Q: What does DFT-LDA give for Sb substituting for Se in TiSnS3Se in P3m1 (1 in 4)?
A: The theoretical occupied-unoccupied gap is 0.000 eV.

Q: What does DFT-LDA give for substitutional P on the S site (PS) (site 3 of 3) in ordered MoS1.5Se0.5 in No. 31 (16.7% P)?
A: The theoretical occupied-unoccupied gap is 0.000 eV.

Task: estimate the r2SCAN meta-GGA result for In3Ga2AlSb6 in No. 156.
Answer: theoretical occupied-unoccupied gap 0.000 eV

Task: estimate the PBE+D3 result for substitutional C on the N site (CN) (site 1 of 2) in beta-Ge3N4 in No. 176 (1 in 16).
Answer: theoretical occupied-unoccupied gap 0.518 eV